Computed values

Q: What does r2SCAN meta-GGA give for the CuCo5Se8 (2 1 1) surface (F-43m, #216)?
A: The surface formation energy is 0.83 J/m2.

Q: What does r2SCAN meta-GGA give for the Na2GaAlO4 (1 1 0) surface (I-4, #82)?
A: The surface formation energy is 1.44 J/m2.

Task: estimate the r2SCAN meta-GGA result for the Hf2(CN2)N2 (1 0 3) surface (Immm, #71).
Answer: surface formation energy 1.09 J/m2

Q: What does r2SCAN meta-GGA give for the Ti7CuAl4 (0 0 1) surface (Pm, #6)?
A: The surface formation energy is 1.79 J/m2.

Q: What does r2SCAN meta-GGA give for the (0001) surface of Ba3Ni17Ga10 (P-3m1)?
A: The surface formation energy is 0.84 J/m2.

Task: estimate the r2SCAN meta-GGA result for the calcium thioaluminate (1 1 1) surface (Pnma, #62).
Answer: surface formation energy 0.65 J/m2

Q: What does r2SCAN meta-GGA give for the CuAl2-type iron digermanide (3 1 2) surface?
A: The surface formation energy is 1.23 J/m2.

Task: estimate the r2SCAN meta-GGA result for the ScSiSe (0 0 1) surface (P4/nmm, #129).
Answer: surface formation energy 0.19 J/m2

Q: What does r2SCAN meta-GGA give for the Rb2PdH4 (1 1 2) surface (P42/mnm, #136)?
A: The surface formation energy is 0.22 J/m2.

Task: estimate the r2SCAN meta-GGA result for the B2 PdIn (1 1 0) surface.
Answer: surface formation energy 0.88 J/m2

Task: estimate the r2SCAN meta-GGA result for the (101) surface of Ca9Si4O16(O2) (P21/c) (remark: perhaps lowered by a distortion).
Answer: surface formation energy 1.36 J/m2

Q: What does r2SCAN+rVV10 give for the Mg5Sn3P6Te2 (1 1 0) surface (I-43m, #217) (remark: may be polar)?
A: The surface formation energy is 0.77 J/m2.

Q: What does r2SCAN meta-GGA give for the Ta6CN2 (0001) surface (P-31m, #162)?
A: The surface formation energy is 2.93 J/m2.

Task: estimate the r2SCAN+rVV10 result for the calcium peroxide (1 0 0) surface (Pa-3, #205).
Answer: surface formation energy 0.86 J/m2

Q: What does r2SCAN meta-GGA give for the Ag3Ge5P6 (2 1 1) surface (I-43m, #217) (remark: may be polar)?
A: The surface formation energy is 0.89 J/m2.

Q: What does r2SCAN meta-GGA give for the MgVOsIr (1 1 0) surface (F-43m, #216)?
A: The surface formation energy is 2.61 J/m2.

Q: What does r2SCAN meta-GGA give for the V3Ni6Al (2 0 1) surface (P21/m, #11)?
A: The surface formation energy is 2.62 J/m2.

Task: estimate the r2SCAN meta-GGA result for the (01-15) surface of Ti2Cu2P3 (R-3m).
Answer: surface formation energy 0.66 J/m2

Task: estimate the r2SCAN meta-GGA result for the Ni13Pt11 (10-11) surface (P-3m1, #164).
Answer: surface formation energy 1.79 J/m2

Q: What does DFT (PBEsol) give for the CoPt2Al2 (0 0 1) surface (I4/mmm, #139) (no spin)?
A: The surface formation energy is 1.67 J/m2.

Q: What does r2SCAN meta-GGA give for the (201) surface of BiNb7Mo4O32 (P1) (remark: may be polar)?
A: The surface formation energy is 0.71 J/m2.

Task: estimate the r2SCAN+rVV10 result for the Pb2InTe2Br (0 4 1) surface (Cmcm, #63).
Answer: surface formation energy 0.28 J/m2

Q: What does r2SCAN meta-GGA give for the MoAlSi (11-20) surface (P3212, #153)?
A: The surface formation energy is 2.26 J/m2.

Q: What does r2SCAN meta-GGA give for the BaAl4S7 (1 0 0) surface (Pmn21, #31)?
A: The surface formation energy is 0.59 J/m2.